| compound | system | theory | remark | bare-substrate work function [eV] |
|---|---|---|---|---|
| pristine Ru(0001) | ordered monolayer of the thiol C6H5F9S (R-SH → RS* + ½ H2, R = 1H,1H,2H,2H-perfluorohexyl), 2.27 molecules per nm², 1 per cell | optB88-vdW on rev-vdW-DF2 geometries | not checked against measurements; noisy by about 0.05 eV | 5.32 |